Computed values

hybrid DFT (HSE06) predicts that CaMgO4 in P21/c (ordered P-1 structure with 67% unlike-atom pairs) has a configurational energy (P21/c ordering taken as zero) of 0.004 meV atom⁻¹.